We ran SCAN on Pb3Ti2SnO9 [Cm, No. 8] (+1.5% biaxial strain in the (001) plane) and found that its theoretical Eg (direct) is 2.524 eV.